First-principles data

According to DFT (PBEsol), the YGeS(101) surface (No. 129) (6.9 Å thin film) has an electron affinity of 4.36 eV.
At the r2SCAN+SOC level, the Ca2SnSe4(010) surface (No. 55) (17.5 Å thin film) shows an electron affinity of 4.59 eV.